Computed values

MACE-MPA-0 (machine-learned potential) run on monoclinic barium bismuthate (space group C2/m, monoclinic), +2.4% biaxial strain in the (010) plane, other dimensions held finished: E(ε) − E(0) = 15.07 meV/atom, direction-averaged in-plane stress σ_ip (positive for tension) = 5.565 GPa
SevenNet-l3i5 (machine-learned potential) run on RbCuScN2 (space group P-4m2), +1% uniaxial strain along [100] finished: E(ε) − E(0) = 0.440 meV/atom, longitudinal stress in uniaxial tension (+) or compression (−) = 0.737 GPa
PET-MAD-S 1.6 (machine-learned potential) run on BiSbS3, freestanding sheet, +2.4% biaxial strain in its plane finished: E(ε) − E(0) = 4.692 meV/atom, mean in-plane stress (σ_xx + σ_yy)/2 (negative in compression) = 1.040 N/m
PBEsol run on Cd2Zn2S3Se (space group P3m1), -3% biaxial strain in the (0001) plane finished: E(ε) − E(0) = 15.56 meV/atom, direction-averaged in-plane stress σ_ip (positive for tension) = -3.561 GPa
CHGNet 0.3.0 (machine-learned potential) run on BN (boron nitride) (space group F-43m, cubic), -2% biaxial strain in the (001) plane finished: E(ε) − E(0) = 7.709 meV/atom, direction-averaged in-plane stress σ_ip (positive for tension) = -11.26 GPa
LDA run on CuAu-ordered Ga2SbAs (space group P-4m2), +0.8% biaxial strain in the (110) plane finished: E(ε) − E(0) = 0.939 meV/atom, direction-averaged in-plane stress σ_ip (positive for tension) = 0.762 GPa
SevenNet-0 (machine-learned potential) run on NbCr2RuCN (space group Pm, monoclinic), +1% biaxial strain in the (001) plane (remark: doubtful: it relaxed to a cell whose proportions differ from the given one's by over 8%) finished: E(ε) − E(0) = 1.499 meV/atom, direction-averaged in-plane stress σ_ip (positive for tension) = 1.919 GPa
PET-MAD-S 1.6 (machine-learned potential) run on MgGeN2 (magnesium germanium nitride) (space group P3m1, trigonal), +0.8% biaxial strain in the (0001) plane finished: E(ε) − E(0) = 1.559 meV/atom, direction-averaged in-plane stress σ_ip (positive for tension) = 2.571 GPa
PBEsol run on layered perovskite strontium orthotitanate, +1.5% biaxial strain in the (100) plane finished: E(ε) − E(0) = 5.318 meV/atom, direction-averaged in-plane stress σ_ip (positive for tension) = 4.117 GPa
MACE-MPA-0 (machine-learned potential) run on KLaNb2O6 (space group P4/mmm, tetragonal), -1% biaxial strain in the (100) plane finished: E(ε) − E(0) = 3.143 meV/atom, direction-averaged in-plane stress σ_ip (positive for tension) = -3.832 GPa
PET-OMAD-S (machine-learned potential) run on Mg3Cd2O5 (space group I4/mmm), +2.4% biaxial strain in the (100) plane finished: E(ε) − E(0) = 10.92 meV/atom, direction-averaged in-plane stress σ_ip (positive for tension) = 6.335 GPa
PBEsol run on ordered Sn0.1Ge0.6Si0.3 (space group Cm, monoclinic), +2.4% uniaxial strain along [100], other dimensions held finished: E(ε) − E(0) = 5.927 meV/atom, longitudinal stress in uniaxial tension (+) or compression (−) = 3.373 GPa
PBE+D3 run on zincblende Sn0.5Si0.5, -4.5% biaxial strain in the (111) plane, other dimensions held finished: E(ε) − E(0) = 56.16 meV/atom, direction-averaged in-plane stress σ_ip (positive for tension) = -7.918 GPa
MACE-MPA-0+D3(BJ) (machine-learned potential) run on ordered W0.5Mo0.5S1.75Se0.25 (space group Cm, monoclinic), +1% uniaxial strain along [001] finished: E(ε) − E(0) = 1.311 meV/atom, longitudinal stress in uniaxial tension (+) or compression (−) = 2.301 GPa
MACE-MPA-0 (machine-learned potential) run on In2Ga2AlN5 (space group Imm2), +2% biaxial strain in the (001) plane finished: E(ε) − E(0) = 5.569 meV/atom, direction-averaged in-plane stress σ_ip (positive for tension) = 3.326 GPa
SevenNet-l3i5 (machine-learned potential) run on Cs2PtCl6 (space group Fm-3m), +1.5% uniaxial strain along [001], other dimensions held finished: E(ε) − E(0) = 0.314 meV/atom, longitudinal stress in uniaxial tension (+) or compression (−) = 0.203 GPa
PET-MAD-S 1.6+D3(BJ) (machine-learned potential) run on LaLuGeI2, freestanding sheet, -1.2% biaxial strain in its plane finished: E(ε) − E(0) = 2.238 meV/atom, mean in-plane stress (σ_xx + σ_yy)/2 (negative in compression) = -0.976 N/m
PET-OMAD-S (machine-learned potential) run on Hf2AlTiC4 (space group Pmmm), +0.5% uniaxial strain along [100] finished: E(ε) − E(0) = 0.319 meV/atom, longitudinal stress in uniaxial tension (+) or compression (−) = 1.841 GPa
MACE-MPA-0 (machine-learned potential) run on ordered Sn0.5Ge1.5SiN4 (space group Pm, monoclinic), -0.5% uniaxial strain along [100] finished: E(ε) − E(0) = 0.164 meV/atom, longitudinal stress in uniaxial tension (+) or compression (−) = -0.846 GPa
PBE run on ordered Mg0.5Zn0.5O (space group R3m, rhombohedral), -4.5% biaxial strain in the (0001) plane finished: E(ε) − E(0) = 40.79 meV/atom, direction-averaged in-plane stress σ_ip (positive for tension) = -12.09 GPa
PET-OMat-S (machine-learned potential) run on RhCo2Ni (space group Pmm2, orthorhombic), +2.4% uniaxial strain along [010], other dimensions held finished: E(ε) − E(0) = 6.460 meV/atom, longitudinal stress in uniaxial tension (+) or compression (−) = 7.288 GPa
PET-OMat-S (machine-learned potential) run on ordered Sn0.5Ge0.5O2 (space group Pmn21, orthorhombic), -0.8% biaxial strain in the (001) plane finished: E(ε) − E(0) = 1.355 meV/atom, direction-averaged in-plane stress σ_ip (positive for tension) = -2.459 GPa
PET-OMat-S (machine-learned potential) run on rutile titanium dioxide (space group P42/mnm, tetragonal), +1.2% biaxial strain in the (110) plane finished: E(ε) − E(0) = 5.354 meV/atom, direction-averaged in-plane stress σ_ip (positive for tension) = 6.481 GPa
SevenNet-0 (machine-learned potential) run on w-aluminum nitride, +3% biaxial strain in the (0001) plane finished: E(ε) − E(0) = 23.03 meV/atom, direction-averaged in-plane stress σ_ip (positive for tension) = 11.06 GPa